DFT results

formula	space group	case	functional	remark	isotropic part of the ²⁹Si hyperfine tensor [MHz]	²⁹Si dipolar hyperfine coupling T (A∥ = a_iso + 2T) [MHz]
4H-SiC	-	Ta_Si center, 4H polytype, charge 0, spin 1/2, on the quasi-cubic site of Si, about C1 symmetry, nucleus: Si with 4 C at 1.86 to 1.91 Å, 3.04 Å from the atom with the most spin	DD-PBE0 on HSE06 geometries	not fully relaxed; the isotropic part lacks core polarization	-76.6	-1.71
β-Si₃N₄	-	Hf_Si-Ge_Si pair, charge -1, spin 1/2, about C1 symmetry, nucleus: Si with 4 N at 1.68 to 1.78 Å, 2.89 Å from the atom with the most spin, the higher in isotropic coupling's size of 2 such	DD-PBE0 on HSE06 geometries	this charge is never the stable one; the isotropic part lacks core polarization	1.95	-6.75
diamond cubic Si	Fd-3m	Sn on Si's site next to Te on Si's site, charge +1, spin 1/2, about C3v symmetry, nucleus: Si with 4 Si at 2.35 to 2.36 Å, 4.49 Å from the atom with the most spin, mean of 3 alike	HSE06	probably depends on the cell's size; the isotropic part lacks core polarization	-13.3	-0.12